Relaxed structures from a DFT study of Si3H8 adsorbed on Si-terminated TaSi2(10-12) precovered with 7.9 Cl per nm²

They can include metastable forms and reference structures, such as a clean host or a free molecule. Learned potentials proposed many of the starting structures, and made any amorphous part.

A slab (Cl12H8Si63Ta27), relaxed in rev-vdW-DF2 with the first 45 atoms held:
110
Lattice="14.3049 0 0 -4.6427 10.6756 0 0 0 27.5" pbc="T T F"
Si 10.787 1.638 6
Si 6.519 2.264 6.038
Si -0.298 5.197 6
Si 9.74 5.822 6.038
Si 2.923 8.755 6
Si -1.344 9.381 6.038
Si 13.721 0.529 6.488
Si 2.636 4.087 6.488
Si 5.857 7.646 6.488
Ta 8.317 0.564 6.88
Si 4.068 1.101 6.86
Ta 11.538 4.123 6.88
Si 7.289 4.66 6.86
Ta 0.454 7.681 6.88
Si 10.509 8.218 6.86
Ta 0.257 3.004 7.31
Ta 3.478 6.563 7.31
Ta 6.698 10.121 7.31
Ta 1.67 0.107 7.74
Ta 4.891 3.665 7.74
Ta 8.112 7.224 7.74
Si 9.069 3.049 7.759
Si -2.015 6.607 7.759
Si 1.205 10.166 7.759
Si 12.182 1.921 8.132
Si 1.098 5.48 8.132
Si 4.319 9.038 8.132
Si 6.761 2.045 8.581
Si 2.493 2.671 8.62
Si 9.981 5.604 8.581
Si 5.714 6.229 8.62
Si -1.103 9.162 8.581
Si 8.935 9.788 8.62
Si 9.695 0.936 9.069
Si -1.389 4.494 9.069
Si 1.831 8.053 9.069
Si 0.042 1.508 9.442
Si 3.263 5.067 9.442
Si 6.483 8.625 9.442
Ta 4.291 0.971 9.461
Ta 7.512 4.53 9.461
Ta 10.733 8.088 9.461
Ta 10.536 3.411 9.891
Ta -0.548 6.97 9.891
Ta 2.672 10.528 9.891
Ta 11.936 0.518 10.293
Si 5.04 3.436 10.313
Ta 0.869 4.055 10.34
Si 8.307 7.021 10.333
Ta 4.083 7.638 10.273
Si -2.821 10.574 10.304
Si 8.127 2.33 10.681
Si 11.367 5.862 10.694
Si 0.323 9.437 10.691
Si 1.71 6.651 11.134
Si 9.13 9.561 11.134
Si 12.78 3.096 11.229
Si 5.899 6.004 11.191
Si 4.956 10.236 11.162
Si 2.662 2.439 11.293
Si 8.853 4.905 11.735
Si -2.153 8.477 11.669
Si 5.635 1.353 11.75
Ta 3.536 4.987 11.945
Ta 0.24 1.326 12.017
Ta 6.719 8.566 12.039
Si 10.233 1.893 12.094
Si -0.757 5.402 12.087
Si 2.545 9.003 12.147
Ta 3.282 0.192 12.414
Ta 6.528 3.793 12.38
Ta 9.758 7.348 12.503
Ta 7.885 0.823 12.768
Ta 0.136 7.921 12.799
Ta 11.065 4.486 12.878
Si 4.366 7.439 12.854
Si 1.269 4.486 12.976
Si 7.327 6.334 13.102
Si 12.252 1.83 13.215
Si -3.706 9.773 13.211
Si 4.192 2.792 13.273
Si -2.161 6.764 13.43
Si 0.931 10.252 13.507
Si 8.801 3.071 13.686
Si 4.96 9.764 13.731
Si 8.176 10.124 13.664
Si 2.234 6.635 13.828
Cl 0.865 2.673 14.176
Cl 6.433 5.164 14.703
Cl 9.727 6.009 14.749
Cl -2.295 10.466 14.835
Cl 12.112 3.32 14.928
Cl 6.709 0.49 15.094
Cl -1.003 7.426 15.125
Cl 4.055 2.755 15.373
Cl 8.881 2.99 15.791
Cl 5.018 9.254 15.774
Cl 8.335 10.211 15.773
Cl 2.559 6.272 15.869
H -0.038 10.225 17.008
H 1.339 1.7 17.174
H -3.396 8.678 17.264
H 0.091 8.086 18.136
Si -0.462 9.472 18.228
Si 1.005 0.978 18.439
Si -2.803 9.458 18.397
H 13.828 0.995 18.626
H 0.13 10.148 19.421
H 1.639 1.708 19.578
H -3.185 8.772 19.672

A slab (Cl12H8Si63Ta27), relaxed in rev-vdW-DF2 with the first 45 atoms held:
110
Lattice="14.3049 0 0 -4.6427 10.6756 0 0 0 27.5" pbc="T T F"
Si 10.787 1.638 6
Si 6.519 2.264 6.038
Si -0.298 5.197 6
Si 9.74 5.822 6.038
Si 2.923 8.755 6
Si -1.344 9.381 6.038
Si 13.721 0.529 6.488
Si 2.636 4.087 6.488
Si 5.857 7.646 6.488
Ta 8.317 0.564 6.88
Si 4.068 1.101 6.86
Ta 11.538 4.123 6.88
Si 7.289 4.66 6.86
Ta 0.454 7.681 6.88
Si 10.509 8.218 6.86
Ta 0.257 3.004 7.31
Ta 3.478 6.563 7.31
Ta 6.698 10.121 7.31
Ta 1.67 0.107 7.74
Ta 4.891 3.665 7.74
Ta 8.112 7.224 7.74
Si 9.069 3.049 7.759
Si -2.015 6.607 7.759
Si 1.205 10.166 7.759
Si 12.182 1.921 8.132
Si 1.098 5.48 8.132
Si 4.319 9.038 8.132
Si 6.761 2.045 8.581
Si 2.493 2.671 8.62
Si 9.981 5.604 8.581
Si 5.714 6.229 8.62
Si -1.103 9.162 8.581
Si 8.935 9.788 8.62
Si 9.695 0.936 9.069
Si -1.389 4.494 9.069
Si 1.831 8.053 9.069
Si 0.042 1.508 9.442
Si 3.263 5.067 9.442
Si 6.483 8.625 9.442
Ta 4.291 0.971 9.461
Ta 7.512 4.53 9.461
Ta 10.733 8.088 9.461
Ta 10.536 3.411 9.891
Ta -0.548 6.97 9.891
Ta 2.672 10.528 9.891
Ta 11.95 0.518 10.335
Si 5.047 3.446 10.317
Ta 0.87 4.06 10.327
Si 8.274 7.026 10.33
Ta 4.093 7.642 10.274
Si -2.823 10.591 10.321
Si 8.155 2.327 10.67
Si 11.362 5.884 10.688
Si 0.312 9.443 10.673
Si 1.71 6.662 11.123
Si 5.912 5.994 11.169
Si 9.116 9.56 11.233
Si 4.934 10.223 11.17
Si 2.709 2.471 11.306
Si 12.782 3.09 11.253
Si 8.874 4.899 11.741
Si -2.175 8.517 11.71
Si 5.616 1.371 11.786
Ta 3.533 5.012 11.927
Ta 0.318 1.385 11.956
Ta 6.648 8.501 12.001
Si 10.282 1.879 12.137
Si -0.764 5.421 12.068
Si 2.535 9 12.095
Ta 6.558 3.797 12.376
Ta 3.286 0.209 12.477
Ta 9.783 7.319 12.47
Ta 7.898 0.855 12.757
Ta 0.142 7.943 12.773
Si 12.365 0.741 12.919
Si 1.255 4.546 12.942
Ta 11.112 4.506 12.91
Si 4.333 7.382 12.862
Si 7.359 6.327 13.087
Si 4.224 2.924 13.284
Si -3.823 9.879 13.302
Si -2.139 6.796 13.431
Si 0.969 10.241 13.474
Si 8.857 3.091 13.702
Si 4.575 9.575 13.8
Si 2.185 6.655 13.852
Si 12.21 2.658 14.196
Cl 0.701 2.78 14.204
Cl 7.166 9.718 14.245
H 9.565 7.611 14.32
Cl 6.388 5.166 14.656
H 10.911 4.598 14.757
Cl 3.221 0.248 14.893
Si 10.004 6.055 14.882
Cl 6.626 0.574 15.076
Cl -1.01 7.662 15.068
H 8.686 5.55 15.336
Cl 4.028 3.144 15.361
Cl -4.255 9.981 15.389
Cl 8.872 2.899 15.822
Cl 4.503 9.038 15.847
Cl 2.402 6.234 15.895
Cl 12.25 2.046 16.18
H -0.738 4.834 16.345
Si 10.926 6.545 17.031
H -3.19 8.011 17.229
Si -1.38 5.406 17.565
H 9.821 6.093 17.936
H -0.436 6.388 18.178
H -1.656 4.309 18.538

A slab (Cl12H8Si63Ta27), relaxed in rev-vdW-DF2 with the first 45 atoms held:
110
Lattice="14.3049 0 0 -4.6427 10.6756 0 0 0 27.5" pbc="T T F"
Si 10.787 1.638 6
Si 6.519 2.264 6.038
Si -0.298 5.197 6
Si 9.74 5.822 6.038
Si 2.923 8.755 6
Si -1.344 9.381 6.038
Si 13.721 0.529 6.488
Si 2.636 4.087 6.488
Si 5.857 7.646 6.488
Ta 8.317 0.564 6.88
Si 4.068 1.101 6.86
Ta 11.538 4.123 6.88
Si 7.289 4.66 6.86
Ta 0.454 7.681 6.88
Si 10.509 8.218 6.86
Ta 0.257 3.004 7.31
Ta 3.478 6.563 7.31
Ta 6.698 10.121 7.31
Ta 1.67 0.107 7.74
Ta 4.891 3.665 7.74
Ta 8.112 7.224 7.74
Si 9.069 3.049 7.759
Si -2.015 6.607 7.759
Si 1.205 10.166 7.759
Si 12.182 1.921 8.132
Si 1.098 5.48 8.132
Si 4.319 9.038 8.132
Si 6.761 2.045 8.581
Si 2.493 2.671 8.62
Si 9.981 5.604 8.581
Si 5.714 6.229 8.62
Si -1.103 9.162 8.581
Si 8.935 9.788 8.62
Si 9.695 0.936 9.069
Si -1.389 4.494 9.069
Si 1.831 8.053 9.069
Si 0.042 1.508 9.442
Si 3.263 5.067 9.442
Si 6.483 8.625 9.442
Ta 4.291 0.971 9.461
Ta 7.512 4.53 9.461
Ta 10.733 8.088 9.461
Ta 10.536 3.411 9.891
Ta -0.548 6.97 9.891
Ta 2.672 10.528 9.891
Ta 11.941 0.511 10.3
Si 5.046 3.432 10.314
Ta 0.868 4.064 10.336
Si 8.305 7.021 10.33
Ta 4.084 7.636 10.265
Si -2.827 10.565 10.325
Si 8.136 2.334 10.686
Si 11.363 5.869 10.69
Si 0.319 9.434 10.685
Si 1.71 6.662 11.124
Si 9.166 9.575 11.129
Si 2.666 2.439 11.239
Si 12.8 3.107 11.204
Si 5.894 5.994 11.184
Si 4.96 10.236 11.156
Si 5.661 1.352 11.734
Si 8.856 4.91 11.723
Si -2.172 8.507 11.706
Ta 3.518 4.996 11.949
Ta 6.708 8.553 12.022
Ta 0.245 1.334 12.056
Si 10.24 1.898 12.11
Si -0.781 5.417 12.064
Si 2.572 8.996 12.127
Ta 3.323 0.228 12.39
Ta 6.544 3.788 12.391
Ta 9.74 7.367 12.5
Ta 7.905 0.816 12.771
Si 4.367 7.423 12.846
Ta 0.131 7.921 12.806
Ta 11.058 4.498 12.874
Si 1.239 4.537 12.959
Si 4.216 2.816 13.108
Si 7.317 6.329 13.094
Si 12.28 1.89 13.193
Si -2.171 6.773 13.439
Si -3.609 9.801 13.441
Si 0.989 10.221 13.473
Si 8.239 10.052 13.556
Si 8.803 3.076 13.691
Si 4.954 9.718 13.73
Si 2.242 6.64 13.828
Cl 0.783 2.774 14.186
Cl 6.423 5.153 14.704
Cl 9.728 5.981 14.724
Cl 3.576 1.562 14.756
Cl 12.066 3.315 14.931
Cl 6.723 0.45 15.11
Cl -0.954 7.375 15.119
Cl -3.119 9.803 15.515
Cl 7.984 10.477 15.623
Cl 8.863 2.992 15.798
Cl 4.898 9.121 15.758
Cl 2.571 6.177 15.853
H 7.742 7.446 16.32
H -3.22 7.414 17.703
H 6.564 4.313 17.833
H 10.295 5.123 17.826
Si 7.879 7.22 17.792
H 4.911 6.066 18.117
Si 10.058 6.515 18.314
Si 6.294 5.633 18.482
H 7.605 8.523 18.477
H 10.236 6.529 19.798
H 6.366 5.453 19.963

A slab (Cl12H8Si63Ta27), relaxed in rev-vdW-DF2 with the first 45 atoms held:
110
Lattice="14.3049 0 0 -4.6427 10.6756 0 0 0 27.5" pbc="T T F"
Si 10.787 1.638 6
Si 6.519 2.264 6.038
Si -0.298 5.197 6
Si 9.74 5.822 6.038
Si 2.923 8.755 6
Si -1.344 9.381 6.038
Si 13.721 0.529 6.488
Si 2.636 4.087 6.488
Si 5.857 7.646 6.488
Ta 8.317 0.564 6.88
Si 4.068 1.101 6.86
Ta 11.538 4.123 6.88
Si 7.289 4.66 6.86
Ta 0.454 7.681 6.88
Si 10.509 8.218 6.86
Ta 0.257 3.004 7.31
Ta 3.478 6.563 7.31
Ta 6.698 10.121 7.31
Ta 1.67 0.107 7.74
Ta 4.891 3.665 7.74
Ta 8.112 7.224 7.74
Si 9.069 3.049 7.759
Si -2.015 6.607 7.759
Si 1.205 10.166 7.759
Si 12.182 1.921 8.132
Si 1.098 5.48 8.132
Si 4.319 9.038 8.132
Si 6.761 2.045 8.581
Si 2.493 2.671 8.62
Si 9.981 5.604 8.581
Si 5.714 6.229 8.62
Si -1.103 9.162 8.581
Si 8.935 9.788 8.62
Si 9.695 0.936 9.069
Si -1.389 4.494 9.069
Si 1.831 8.053 9.069
Si 0.042 1.508 9.442
Si 3.263 5.067 9.442
Si 6.483 8.625 9.442
Ta 4.291 0.971 9.461
Ta 7.512 4.53 9.461
Ta 10.733 8.088 9.461
Ta 10.536 3.411 9.891
Ta -0.548 6.97 9.891
Ta 2.672 10.528 9.891
Ta 11.959 0.519 10.314
Si 5.045 3.456 10.322
Ta 0.87 4.058 10.335
Ta 4.081 7.633 10.298
Si -2.801 10.56 10.328
Si 8.323 7.009 10.361
Si 8.137 2.324 10.656
Si 11.397 5.869 10.693
Si 0.321 9.455 10.684
Si 12.787 3.119 11.175
Si 5.89 6.009 11.222
Si 1.676 6.671 11.162
Si 9.138 9.529 11.215
Si 2.673 2.421 11.274
Si 4.953 10.196 11.306
Si 5.643 1.377 11.696
Si 8.865 4.881 11.668
Si -2.182 8.417 11.683
Ta 3.492 4.994 11.948
Ta 0.24 1.378 12.016
Si 10.225 1.909 12.049
Ta 6.789 8.556 12.04
Si -0.751 5.42 12.141
Si 2.533 9.066 12.104
Ta 6.554 3.779 12.4
Ta 3.367 0.162 12.451
Ta 9.871 7.227 12.56
Ta 7.889 0.893 12.764
Ta 11.078 4.493 12.846
Si 1.246 4.308 12.925
Si 4.071 7.422 12.948
Ta 0.097 8.096 12.87
Si 7.36 6.341 13.118
Si -3.628 9.891 13.071
Si 12.251 1.98 13.191
Si 4.198 2.801 13.264
Si 7.86 10.408 13.585
Si 1.167 10.462 13.55
Si 8.815 3.114 13.683
Si -1.932 6.705 13.743
Si 1.946 6.453 13.824
Cl 0.866 2.621 14.246
H 3.107 0.39 14.32
Si 5.505 8.715 14.256
Cl 6.381 5.115 14.658
Cl 9.634 5.693 14.654
H 0.154 8.201 14.742
Cl 10.156 8.657 14.769
Cl 12.092 3.305 14.929
Si -0.724 9.683 14.93
Cl 4.388 10.503 14.856
Cl 4.027 2.866 15.369
Cl 7.926 10.632 15.721
Cl 8.832 2.916 15.8
Cl 2.284 6.012 15.848
Cl -1.724 6.381 15.829
H -1.864 9.177 15.755
Cl 5.827 7.969 16.163
H 6.197 0.995 16.402
Si 0.524 10.645 16.735
H 2.843 8.581 17.422
H 4.074 0.606 17.543
Si 1.53 8.953 18.02
H 0.651 7.753 18.13
H 1.758 9.52 19.385

A slab (Cl12H8Si63Ta27), relaxed in rev-vdW-DF2 with the first 45 atoms held:
110
Lattice="14.3049 0 0 -4.6427 10.6756 0 0 0 27.5" pbc="T T F"
Si 10.787 1.638 6
Si 6.519 2.264 6.038
Si -0.298 5.197 6
Si 9.74 5.822 6.038
Si 2.923 8.755 6
Si -1.344 9.381 6.038
Si 13.721 0.529 6.488
Si 2.636 4.087 6.488
Si 5.857 7.646 6.488
Ta 8.317 0.564 6.88
Si 4.068 1.101 6.86
Ta 11.538 4.123 6.88
Si 7.289 4.66 6.86
Ta 0.454 7.681 6.88
Si 10.509 8.218 6.86
Ta 0.257 3.004 7.31
Ta 3.478 6.563 7.31
Ta 6.698 10.121 7.31
Ta 1.67 0.107 7.74
Ta 4.891 3.665 7.74
Ta 8.112 7.224 7.74
Si 9.069 3.049 7.759
Si -2.015 6.607 7.759
Si 1.205 10.166 7.759
Si 12.182 1.921 8.132
Si 1.098 5.48 8.132
Si 4.319 9.038 8.132
Si 6.761 2.045 8.581
Si 2.493 2.671 8.62
Si 9.981 5.604 8.581
Si 5.714 6.229 8.62
Si -1.103 9.162 8.581
Si 8.935 9.788 8.62
Si 9.695 0.936 9.069
Si -1.389 4.494 9.069
Si 1.831 8.053 9.069
Si 0.042 1.508 9.442
Si 3.263 5.067 9.442
Si 6.483 8.625 9.442
Ta 4.291 0.971 9.461
Ta 7.512 4.53 9.461
Ta 10.733 8.088 9.461
Ta 10.536 3.411 9.891
Ta -0.548 6.97 9.891
Ta 2.672 10.528 9.891
Ta 11.941 0.496 10.24
Si 5.039 3.426 10.314
Ta 0.868 4.061 10.312
Ta 4.087 7.635 10.298
Si -2.813 10.592 10.304
Si 8.291 7.014 10.357
Si 8.164 2.314 10.686
Si 11.379 5.877 10.695
Si 0.315 9.441 10.696
Si 1.693 6.644 11.146
Si 9.174 9.592 11.107
Si 2.692 2.443 11.202
Si 5.899 5.998 11.218
Si 12.759 3.061 11.262
Si 4.915 10.184 11.31
Si 5.649 1.352 11.702
Si -2.19 8.477 11.695
Si 8.9 4.925 11.777
Ta 0.283 1.368 11.955
Ta 3.5 4.973 11.979
Si -0.774 5.458 12.088
Ta 6.78 8.526 12.074
Si 2.516 9.082 12.137
Si 10.276 1.927 12.159
Ta 3.301 0.234 12.423
Ta 6.533 3.769 12.387
Ta 9.727 7.436 12.539
Si 12.198 0.755 12.816
Ta 7.875 0.897 12.84
Ta 0.081 7.937 12.811
Si 1.194 4.337 12.898
Ta 11.175 4.432 12.875
Si 4.088 7.448 12.921
Si 4.099 2.726 13.172
Si 7.338 6.278 13.229
Si -3.669 9.864 13.187
Si -2.266 6.778 13.483
Si 0.907 10.267 13.515
Si 8.807 3.169 13.705
Si 2.009 6.451 13.827
Si 8.345 9.499 13.943
Cl 0.66 2.66 14.175
Si 5.517 8.681 14.297
Cl 6.104 5 14.632
Cl 4.71 10.638 14.823
Cl 8.941 6.514 14.875
Cl -2.296 10.47 14.866
Cl 11.955 3.935 15.037
Cl 6.381 0.813 15.095
Cl -1.036 7.449 15.135
H 3.69 2.505 15.698
Cl 8.799 3.237 15.809
Cl 2.353 6.011 15.861
Cl 8.37 9.842 15.992
Cl 5.59 7.882 16.204
Si 3.494 2.522 17.2
H -0.023 10.201 17.392
H 2.145 3.113 17.464
H 5.196 5.216 17.697
H 6.503 3.181 17.955
H -2.374 10.323 17.991
Si 3.584 0.345 18.094
Si 5.174 3.814 18.207
H 3.961 0.436 19.537
H 4.928 3.836 19.68

A slab (Cl12H8Si63Ta27), relaxed in rev-vdW-DF2 with the first 45 atoms held:
110
Lattice="14.3049 0 0 -4.6427 10.6756 0 0 0 27.5" pbc="T T F"
Si 10.787 1.638 6
Si 6.519 2.264 6.038
Si -0.298 5.197 6
Si 9.74 5.822 6.038
Si 2.923 8.755 6
Si -1.344 9.381 6.038
Si 13.721 0.529 6.488
Si 2.636 4.087 6.488
Si 5.857 7.646 6.488
Ta 8.317 0.564 6.88
Si 4.068 1.101 6.86
Ta 11.538 4.123 6.88
Si 7.289 4.66 6.86
Ta 0.454 7.681 6.88
Si 10.509 8.218 6.86
Ta 0.257 3.004 7.31
Ta 3.478 6.563 7.31
Ta 6.698 10.121 7.31
Ta 1.67 0.107 7.74
Ta 4.891 3.665 7.74
Ta 8.112 7.224 7.74
Si 9.069 3.049 7.759
Si -2.015 6.607 7.759
Si 1.205 10.166 7.759
Si 12.182 1.921 8.132
Si 1.098 5.48 8.132
Si 4.319 9.038 8.132
Si 6.761 2.045 8.581
Si 2.493 2.671 8.62
Si 9.981 5.604 8.581
Si 5.714 6.229 8.62
Si -1.103 9.162 8.581
Si 8.935 9.788 8.62
Si 9.695 0.936 9.069
Si -1.389 4.494 9.069
Si 1.831 8.053 9.069
Si 0.042 1.508 9.442
Si 3.263 5.067 9.442
Si 6.483 8.625 9.442
Ta 4.291 0.971 9.461
Ta 7.512 4.53 9.461
Ta 10.733 8.088 9.461
Ta 10.536 3.411 9.891
Ta -0.548 6.97 9.891
Ta 2.672 10.528 9.891
Ta 11.958 0.511 10.333
Si 5.069 3.486 10.319
Ta 0.871 4.092 10.335
Si 8.277 7.011 10.324
Ta 4.085 7.642 10.295
Si -2.85 10.573 10.325
Si 8.164 2.333 10.671
Si 11.359 5.872 10.665
Si 0.346 9.397 10.703
Si 9.253 9.582 11.136
Si 4.91 10.195 11.119
Si 12.822 3.055 11.242
Si 1.7 6.698 11.154
Si 2.653 2.485 11.273
Si 5.919 6.026 11.281
Si 5.674 1.387 11.707
Si -2.161 8.493 11.673
Si 8.844 4.879 11.789
Ta 3.534 5.006 11.939
Si 10.261 1.902 12.047
Ta 6.754 8.589 12.004
Ta 0.276 1.315 12.073
Si -0.826 5.46 12.065
Si 2.533 9.04 12.179
Ta 3.355 0.231 12.301
Ta 9.735 7.295 12.447
Ta 6.526 3.773 12.506
Ta 7.926 0.859 12.742
Ta 11.132 4.45 12.834
Si 4.421 7.563 12.878
Si 12.082 0.362 12.95
Si 1.235 4.816 12.995
Ta 0.172 7.955 12.994
Si 4.105 2.819 13.259
Si 7.335 6.383 13.274
Si -2.145 6.911 13.536
Si 0.909 10.386 13.494
Si 8.945 3.065 13.722
Si 9.004 9.375 13.673
Si 5.105 9.982 13.735
Si 2.433 6.696 13.925
Cl 1.679 0.141 14.029
Si 12.242 2.474 14.027
Cl 0.575 2.996 14.14
H 9.485 7.375 14.298
H 11.251 4.523 14.69
Si 10.184 5.911 14.84
Cl 6.339 3.871 14.895
Cl 6.715 0.587 15.06
Cl 3.583 2.551 15.278
Cl 6.77 6.831 15.25
Cl 0.317 8.423 15.429
H 8.981 5.324 15.505
Cl 9.192 2.658 15.786
Cl 8.885 9.59 15.755
Cl 5.24 9.705 15.805
H -0.272 5.295 15.924
Cl 2.938 6.265 15.899
Cl 12.49 2.153 16.069
H -2.552 8.418 16.198
Si -2.875 7.007 16.564
Si -0.973 5.762 17.16
H 10.45 7.04 17.702
H -1.42 4.568 17.936
H -0.048 6.578 17.996

A slab (Cl12Si60Ta27), relaxed in rev-vdW-DF2 with the first 45 atoms held:
99
Lattice="14.3049 0 0 -4.6427 10.6756 0 0 0 27.5" pbc="T T F"
Si 10.787 1.638 6
Si 6.519 2.264 6.038
Si -0.298 5.197 6
Si 9.74 5.822 6.038
Si 2.923 8.755 6
Si -1.344 9.381 6.038
Si 13.721 0.529 6.488
Si 2.636 4.087 6.488
Si 5.857 7.646 6.488
Ta 8.317 0.564 6.88
Si 4.068 1.101 6.86
Ta 11.538 4.123 6.88
Si 7.289 4.66 6.86
Ta 0.454 7.681 6.88
Si 10.509 8.218 6.86
Ta 0.257 3.004 7.31
Ta 3.478 6.563 7.31
Ta 6.698 10.121 7.31
Ta 1.67 0.107 7.74
Ta 4.891 3.665 7.74
Ta 8.112 7.224 7.74
Si 9.069 3.049 7.759
Si -2.015 6.607 7.759
Si 1.205 10.166 7.759
Si 12.182 1.921 8.132
Si 1.098 5.48 8.132
Si 4.319 9.038 8.132
Si 6.761 2.045 8.581
Si 2.493 2.671 8.62
Si 9.981 5.604 8.581
Si 5.714 6.229 8.62
Si -1.103 9.162 8.581
Si 8.935 9.788 8.62
Si 9.695 0.936 9.069
Si -1.389 4.494 9.069
Si 1.831 8.053 9.069
Si 0.042 1.508 9.442
Si 3.263 5.067 9.442
Si 6.483 8.625 9.442
Ta 4.291 0.971 9.461
Ta 7.512 4.53 9.461
Ta 10.733 8.088 9.461
Ta 10.536 3.411 9.891
Ta -0.548 6.97 9.891
Ta 2.672 10.528 9.891
Ta 11.937 0.517 10.292
Si 5.04 3.437 10.312
Ta 0.869 4.055 10.34
Si 8.307 7.022 10.333
Ta 4.084 7.638 10.272
Si -2.821 10.574 10.305
Si 8.126 2.329 10.681
Si 11.367 5.862 10.694
Si 0.323 9.437 10.691
Si 1.71 6.651 11.133
Si 9.132 9.562 11.136
Si 12.78 3.096 11.229
Si 5.899 6.005 11.19
Si 4.956 10.236 11.162
Si 2.661 2.439 11.293
Si 5.634 1.354 11.749
Si 8.854 4.905 11.733
Si -2.153 8.477 11.67
Ta 3.536 4.988 11.944
Ta 0.241 1.326 12.018
Ta 6.719 8.567 12.04
Si 10.232 1.893 12.094
Si -0.758 5.402 12.086
Si 2.546 9.002 12.146
Ta 3.281 0.192 12.416
Ta 6.529 3.794 12.379
Ta 9.759 7.349 12.503
Ta 7.884 0.822 12.769
Ta 0.136 7.92 12.798
Ta 11.065 4.486 12.877
Si 4.367 7.438 12.854
Si 1.268 4.487 12.975
Si 7.328 6.334 13.101
Si 12.252 1.825 13.214
Si -3.701 9.774 13.215
Si 4.192 2.794 13.27
Si -2.159 6.764 13.431
Si 0.931 10.252 13.501
Si 8.799 3.07 13.684
Si 4.961 9.765 13.731
Si 8.181 10.12 13.668
Si 2.236 6.633 13.826
Cl 0.864 2.675 14.176
Cl 6.433 5.165 14.702
Cl 9.725 6.005 14.746
Cl -2.296 10.465 14.848
Cl 12.109 3.319 14.925
Cl 6.699 0.483 15.1
Cl -1.002 7.429 15.126
Cl 4.057 2.764 15.369
Cl 8.88 2.989 15.789
Cl 5.023 9.258 15.774
Cl 8.347 10.207 15.774
Cl 2.569 6.275 15.866
